Computed values

| compound | space group | theory | remark | ΔE_mix vs. C2/m Ca5MgS6 and C2/m Ca5MgTe6 [meV/atom] |
|---|---|---|---|---|
| monoclinic MgCa5Te4S2 | C2/m, no. 12 | SevenNet-l3i5 (machine-learned potential) | doubtful: the cell and its end members may not have kept one structure | 42.23 |